DFT results

crystal & case & theory & remark & CB edge exchange splitting (minority spin minus majority spin) [eV] \\
\hline
Cd-doped SiGe (F-43m, 7.3×10²⁰ cm⁻³, 3.12% of Si sites substituted) & long-range-ordered alloy, regularly spaced neutral dopants, constrained to the pristine r2SCAN cell, no SO coupling & HSE06 on r2SCAN geometries & not checked against measurements; unreliable, as the coarse k-mesh may polarize the carriers falsely; its carriers are neither clearly free nor bound & 0.014 \\
InAlP2 (P-4m2) with Si replacing 6.25% of the P atoms, i.e. 1.4×10²¹ Si atoms per cm³ & long-range-ordered alloy, regularly spaced neutral dopants, constrained to the pristine r2SCAN cell, no SO coupling & HSE06 on r2SCAN geometries & not checked against measurements; unreliable, as the coarse k-mesh may polarize the carriers falsely; its carriers are neither clearly free nor bound & 0.025 \\